First-principles data

With PBEsol, we obtain for Co₃GaAl₂In in C2/m a mean density of states in a window of roughly ±0.2 eV centred on E_F of 0.539 states/eV per atom, a spin polarisation in the vicinity of the Fermi level of 3.20 % and a highest spin moment of any atom of 0.298 μ_B.